First-principles data

1. Cu2TeS in Pca21, (100) surface: r²SCAN (remark: perhaps lowered by a distortion) surface formation energy 0.25 J/m²
2. PtO(101) surface in P4_2/mmc: r2SCAN+rVV10 surface formation energy 1.42 J/m²